| Compound | Symmetry | System | Method | Remark | Result |
|---|---|---|---|---|---|
| Ru(cyclo[CCHCHCHCH]) adsorbed on Al/Ru-terminated RuAl(110) | - | - | rev-vdW-DF2 | an adsorbate's ring lies on the surface, and has nearly left its metal | shortest Ru-Ru bond length at the adsorbate/surface interface 2.40 Å; d<sub>min</sub>(Ru–Al), adsorbate Ru to surface Al 2.51 Å; d<sub>min</sub>(C–Al), adsorbate C to surface Al 2.28 Å; d<sub>min</sub>(C–Ru), adsorbate C to surface Ru 2.25 Å; d_Ru–C of the adsorbed species 1.95 Å; longest C-C bond length in the adsorbate 1.49 Å |
| interface-adjacent H interstitial in the SiO<sub>2</sub>/GaN(1-100) heterostructure | - | 0.1 Å into the amorphous SiO2 from interface 1, bonded to 1 N at charge +1, bonded to 1 N at charge -1, Fermi level at the VBM of GaN, against H2 molecules | HSE | one site in one model; the H stays a proton, with its electrons on the stack's own atoms; not checked against measurements | ΔH<sub>f</sub> (q = 0) 0.96 eV; ΔH<sub>f</sub> (q = -1) 3.91 eV |
| S<sub>3</sub>SeZn<sub>4</sub> | P-43m, cubic | Mn<sub>i</sub> center, alloy with ordered site occupancies | r2SCAN with HSE06 band edges | a lower state may be missing | ZPL for capture of a valence-band hole (initial charge state +1) 1.96 eV; relaxation energy E<sub>rel</sub> (hole capture, initial charge +1) 0.91 eV; mean phonon energy of the q → q + 1 hole-capture transition with q = +1 24 meV; lower limit on the Huang–Rhys factor for hole capture by a center of charge +1 38.4; classical barrier ΔE<sub>b</sub> for non-radiative hole capture in the +1 charge state 0.31 eV; emission FWHM at 300 K for hole capture in charge state +1 0.53 eV |
| CH3CH2OH adsorbed on Ir(111) precovered with 7.8 Cl per nm² | - | 1.03 nm² cell | r2SCAN+rVV10//rev-vdW-DF2 | the same calculation in rev-vdW-DF2 missed its lab check on clean surfaces; the layer rearranges into a higher form than its reference, and a lower one may exist; the search may have missed a lower arrangement of the layer | ΔE<sub>ads</sub> (negative for stable adsorption) -0.92 eV; ΔΔE_ads vs. clean surface (positive = weaker binding) 0.08 eV |